Q: What does DFT (r2SCAN) give for AlB4N4P in R3m?
A: The lattice constant a is 2.816 Å, the lattice constant c is 34.66 Å, the density is 3.291 g/cm³, the mean distance to the nearest neighbour is 1.628 Å, the shortest distance from Al to its first shell of neighbours is 1.777 Å and the longest distance from Al to its first shell of neighbours is 1.890 Å.